Calculations on Lu3GaN in Pm-3m, #221 with vdW-DF2 yield a formation energy from the elements of -0.90 eV atom⁻¹.